DFT results

| Crystal | Symmetry | Case | Functional | Remark | Result |
|---|---|---|---|---|---|
| orthorhombic Hf$_{5}$In | Cmmm, orthorhombic | - | r²SCAN | - | density 12.69 g/cm³; energy above competing phases 18 meV/atom; cohesive energy 5.81 eV/atom; states at Fermi level 1.10 per eV per atom |
| rhombohedral Ti$_{8}$O$_{13}$ | R$\bar{3}$, rhombohedral | - | r2SCAN+rVV10 | - | formation energy -3.2 eV per atom |
| cubic ordered Hg$_{0.25}$Cd$_{0.75}$S | P$\bar{4}$3m, cubic | - | a thermal average over PBEsol's bands (fitted to HSE06's) | - | electrons' conductivity mass on HSE06's bands 0.156 mₑ |
| cubic Mn$_{7}$Fe | Fm$\bar{3}$m, cubic | - | r²SCAN | - | magnetic moment 1.4 μB per atom |
| tetragonal CdBeSe$_{2}$ | I$\bar{4}$2d, tetragonal | - | AMSET without the carriers' screening of phonons (r2SCAN's bands fitted to HSE06's, with spin-orbit coupling) | - | mobility of electrons at 900 K by AMSET 48 cm²/(V s); peak power factor with electrons at 900 K by AMSET 4.2 μW/(cm K²); Seebeck coefficient with 10¹⁹ electrons per cm³ at 900 K by AMSET -234 μV/K; peak figure of merit with electrons at 900 K for an assumed lattice 0.31; mobility of electrons at 900 K by AMSET along the second-best axis 49 cm²/(V s); rate at which polar phonons scatter electrons in the pure crystal at 900 K 158.5 per ps |
| monoclinic NaCu$_{3}$As$_{2}$ | C2/m, monoclinic | - | r2SCAN+rVV10 | - | density 6.14 g/cm³; energy above competing phases 18 meV/atom; cohesive energy 3.48 eV/atom; states at Fermi level 0.24 per eV per atom |
| monoclinic Dy$_{2}$GeO$_{5}$ | C2/c, monoclinic | (11$\bar{1}$)-oriented surface | r2SCAN+rVV10 | - | surface energy 1.4 J/m² |
| cubic Y$_{2}$Pt$_{2}$O$_{7}$ | Fd$\bar{3}$m, cubic | (111)-oriented surface | r²SCAN | may be polar | surface energy 1.7 J/m² |
| rhombohedral Zr$_{3}$VFe$_{8}$ | R3m, rhombohedral | (11$\bar{2}$6)-oriented surface | r²SCAN | - | surface energy 2.4 J/m² |
| Fe5Pd7 | P4/mmm | - | r²SCAN | - | volume 14 Å³ per atom |
| Ta6Ni7 | R-3m | (10-14) surface | r2SCAN+rVV10 | - | surface energy 3.1 J/m² |
| tetragonal MgGaAlTe$_{4}$ | I$\bar{4}$, tetragonal | - | r2SCAN+rVV10 | - | magnetic moment 0.0 μB per atom |
| orthorhombic BaMgTe$_{2}$ | Pnma, orthorhombic | - | r2SCAN+rVV10 | - | density 4.77 g/cm³; energy above competing phases 28 meV/atom; cohesive energy 3.81 eV/atom |
| tetragonal LaZnPO | P4/nmm, tetragonal | (102)-oriented surface | r2SCAN+rVV10 | - | surface energy 0.9 J/m² |
| MnPt3O6 | Cmmm | - | r2SCAN+U | - | density 10.69 g/cm³; energy above competing phases -25 meV/atom |
| alpha-BiTaO$_{4}$ | - | temperature: 600, bands: hse06, carriers: electrons, doping: 19 | perturbation theory (r2SCAN) | - | electronic permittivity, as AMSET was given it 5.4 |